{"compound": "silicon carbide", "space_group": "P3m1, #156", "system": "uniaxial [1-100] strain of +2%, laterally clamped", "method": "DFT (PBEsol)", "average electron effective mass [m0]": 0.35, "experimental value": "unstrained SiC (α, wurtzite, P63mc): electron mass 0.6 m_e"}
{"compound": "Pd3Ni2AgIn2", "space_group": "R3m", "method": "r2SCAN meta-GGA", "enthalpy of formation [eV per atom]": -0.19}
{"compound": "AgAuCu3In", "space_group": "P-3m1, #164", "system": "ordered P-3m1 structure with 100% unlike-atom pairs", "method": "PET-OMat-S (machine-learned potential)", "transverse sound velocity vt of the polycrystalline aggregate [km s⁻¹]": 1.322, "Debye temperature derived from elastic moduli [K]": 179.4}
{"compound": "GaY4Zn3", "space_group": "R-3m, #166", "method": "PET-OMat-S (machine-learned potential)", "remark": "without LO-TO splitting", "top zone-centre optical mode [cm^-1]": 154}
{"compound": "C6H4BCl3N2Se", "space_group": "C2/m, #12", "system": "under 1.5 GPa", "method": "r2SCAN+rVV10", "average electron effective mass [m0]": 2.48}
{"compound": "CaSr4Zn", "space_group": "P4/mmm, #123", "system": "-1.2% (001) biaxial strain", "method": "r2SCAN meta-GGA", "a-axis length [Å]": 3.982, "c lattice constant [Å]": 16.61, "crystal density [g/cm3]": 2.874, "average distance from each atom to its closest neighbor [Å]": 3.680, "shortest Ca–neighbor distance in the first coordination shell [Å]": 3.982, "maximum distance from Ca to its first-shell neighbors [Å]": 4.155}
{"compound": "hexagonal strontium nickelate", "system": "under uniaxial strain of -3% in the [1-100] direction", "method": "HISS", "remark": "doubtful", "average electron effective mass [m0]": 1.24}
{"compound": "OSc4", "space_group": "Cmce, #64", "method": "r2SCAN meta-GGA", "a-axis length [Å]": 6.489, "b-axis lattice constant [Å]": 11.54, "c lattice constant [Å]": 5.213, "crystal density [g/cm3]": 3.332, "average distance from each atom to its closest neighbor [Å]": 2.241, "shortest Sc–neighbor distance in the first coordination shell [Å]": 2.241}
{"compound": "9R-zinc sulphide", "method": "HSE06 hybrid DFT", "calculated bandgap energy [eV]": 3.32, "experimental value": "ZnS (sphalerite, F-43m): band gap 3.6 eV"}
{"compound": "CoMn4Ni4Pt", "space_group": "P4/m, #83", "system": "+2% (001) biaxial strain", "method": "DFT (PBEsol)", "remark": "not the ground state", "average DOS within approximately ±0.2 eV of the Fermi level [states/eV per atom]": 1.009, "spin polarization P close to the Fermi level [%]": 24.87, "maximum site-projected spin moment [μB]": 3.084, "strain energy per atom [meV atom⁻¹]": 5.669, "mean in-plane stress σ∥ (positive = tensile) [GPa]": 3.543}
{"compound": "Na3MoO4", "space_group": "I-42m", "method": "DFT (PBEsol)", "maximum site-projected spin moment [μB]": 0.597}
{"compound": "Au4Mn", "space_group": "C2/m, #12", "method": "PBEsol+DMFT", "remark": "not the ground state", "largest long-lived d-shell local moment in the paramagnetic state [μB]": 3.882, "instantaneous d-shell moment (maximum over sites) [μB]": 3.970}